1. Al1 N3 Sc2 (I4/mmm, No. 139), at 1.5 GPa: LDA theoretical band gap E_g 0.2 eV
2. Cu1 Mg1 Sc1 (Cmcm, No. 63): mBEEF theoretical band gap E_g 0.0 eV
3. MgCuPdAu (Pmmm), on the lattice of MgPtPdAu: PBEsol theoretical band gap E_g 0.0 eV
4. ordered AlP0.75As0.25 (Amm2, No. 38), -1.5% biaxial strain in the (010) plane: SCAN0 theoretical band gap E_g 2.8 eV
5. delafossite silver indium oxide, +1.6% biaxial strain in the (11-20) plane, other dimensions held: M08-SO (remark: doubtful: the step to a band edge, which was taken from another method's bands, may not hold here) theoretical band gap E_g 4.3 eV; vs measured: unstrained AgInO2 (R-3m): band gap = 2.0 eV
6. ScYN2 (Pmmn), on the lattice of ScInN2: revPBE0+SOC theoretical band gap E_g 1.4 eV
7. Cl6 In1 Se1 Tl1 (I-4, No. 82), -2.4% uniaxial strain along [001], other dimensions held: HSE06 theoretical band gap E_g 2.8 eV
8. Ag1 Br1 I5 Sr1 (P1, No. 1): PBEsol theoretical band gap E_g 0.0 eV
9. CsYIn2Cl6 (R3): HISS theoretical band gap E_g 4.7 eV
10. Cd1 Na2 Se4 Sn1 (I-4, No. 82): DSH theoretical band gap E_g 3.1 eV
11. C5 Ge1 Si5 Sn1 (P3m1, No. 156), +1.6% biaxial strain in the (0001) plane: PBEsol+D3(BJ) theoretical band gap E_g 0.0 eV
12. aluminum orthoarsenate (I-4, No. 82): PBEsol theoretical band gap E_g 4.3 eV
13. SrGa2O4 (P21): HSE06 theoretical band gap E_g 4.8 eV; vs measured: SrGa2O4 (phase not stated): optical gap = 4.7 eV (optical absorption)
14. ordered Na0.5Li0.5ScTe2 (I-4, No. 82): M06-HF theoretical band gap E_g 7.5 eV
15. In3 Nb1 (Fmmm, No. 69): HSE06 theoretical band gap E_g 0.0 eV
16. Mg2 Sn1 Te3 (P-3m1, No. 164): HSE06 (remark: doubtful: the gap is so narrow that the bands may be crossed or inverted) theoretical band gap E_g 0.1 eV
17. B3 Ni1 Pt2 (C2/m, No. 12): HISS theoretical band gap E_g 0.0 eV
18. Pt2Cu5Ni (I4/mmm): r2SCAN+SOC theoretical band gap E_g 0.0 eV
19. Al2 Pt3 Sr1 (P6/mmm, No. 191): WC theoretical band gap E_g 0.0 eV
20. BeCN2 (I-4m2), at 10 GPa: mTASK theoretical band gap E_g 4.8 eV
21. Na3AsSe4 (I-42m), on the lattice of Na3SbSe4: DSH theoretical band gap E_g 3.5 eV
22. Ba3SrCl4Br4 (I4mm): r2SCAN theoretical band gap E_g 4.9 eV
23. Cs2RbAsF6 (Fm-3m), +1.6% uniaxial strain along [110], other dimensions held: LDA theoretical band gap E_g 4.2 eV
24. cadmium indium telluride (I-42m, No. 121): LDA theoretical band gap E_g 0.5 eV; vs measured: CdIn2Te4 (I-4): band gap = 1.15 eV (293 K, indirect, unpolarized, optical absorption)